hexagonal PbGeTeO6 (P-6c2)
functional: mBJ
average electron effective mass: 0.50 m_e

CuGaSi2O6 (R3), -1% biaxial strain in the (0001) plane
functional: TASK
average electron effective mass: 0.42 m_e

monoclinic Y4Hf3Zr3O18 (Cm), at 5 GPa
functional: r²SCAN
remark: doubtful
average electron effective mass: 0.95 m_e

trigonal carborundum (P3m1), uniaxial [1-100] strain of -2%
functional: EV93
average electron effective mass: 0.36 m_e
experimental value: unstrained SiC (alpha, wurtzite, P63mc): electron mass = 0.6 m_e (300 K)

KLaTe4 (P4/nbm)
functional: GGA-PBEsol
remark: doubtful: the gap is so narrow that the bands may be inverted
average electron effective mass: 0.38 m_e

rhombohedral Cd7S3Te4 (R3m)
functional: r²SCAN
average electron effective mass: 0.11 m_e

monoclinic KH2PO3S (Cm), +1% biaxial strain parallel to (001)
functional: LAK
average electron effective mass: 0.44 m_e

monoclinic Sr4CaSnS6 (C2/m)
functional: EV93
remark: doubtful
average electron effective mass: 0.50 m_e